{"formula": "Sr2Cu6As5", "sg": "I4/mmm", "case": "(105) surface", "xc": "r2SCAN", "work function [eV]": 4.33}
{"formula": "Ta2V3B6", "sg": "No. 65", "case": "(111) surface plane", "xc": "r2SCAN", "work function [eV]": 4.44}
{"formula": "HfZr2C2", "sg": "C2/c", "case": "(10-1) surface", "xc": "r2SCAN", "work function [eV]": 3.23}
{"formula": "Hf3Co4Ge2Si2", "sg": "Immm", "case": "(015) surface", "xc": "r2SCAN", "work function [eV]": 4.18}
{"formula": "BaCr2As2", "sg": "I4/mmm", "case": "(001) surface", "xc": "r2SCAN", "work function [eV]": 1.40}
{"formula": "NiAuSn", "sg": "No. 62", "case": "(011) surface plane, NM calculation", "xc": "r2SCAN", "work function [eV]": 4.65}
{"formula": "Pd15PtCd4", "sg": "P4/mmm", "case": "(111) surface", "xc": "r2SCAN", "work function [eV]": 4.64}
{"formula": "Ta4NiGa", "sg": "No. 125", "case": "(310) surface plane, NM calculation", "xc": "r2SCAN", "work function [eV]": 4.30}